Computed values

HSE06 on r2SCAN geometries predicts that an In atom (neighbours O at 2.07, 2.16, 2.20 and 2.59 Å; nearest metal Zn at 3.30 Å; 2.13 Å from the defect) with the most spin in its sphere at an O vacancy holding two H (charge +1; as H2; the missing O was bonded to 1 In, 1 Ga and 1 Zn; nearest metals In at 2.1 Å, Zn at 2.4 Å, Zn at 2.9 Å, Ga at 3.0 Å and Ga at 3.2 Å) in amorphous InGaZnO4 (cooled at 3 K/ps) (remark: a learned potential made the glass; it may ionize in a larger cell; this form is never the stable one in HSE06) has a Ns↑ − Ns↓ in the atom's PAW sphere of 0.240 electrons, a p-electron spin moment of the atom within its PAW sphere of 0.075 electrons and a d spin density integrated over the atom's PAW sphere of 0.009 electrons.